DFT results

Compound & Space group & Functional & Distance to the convex hull [meV per atom] & E_coh [eV per atom] & Mass per unit volume [g/cc] & Formation energy with SOC [eV per atom] \\
\hline
Tl2CsHCl4 & Fmm2 & r²SCAN+rVV10 & 83 & 2.93 & 4.84 & -1.250 \\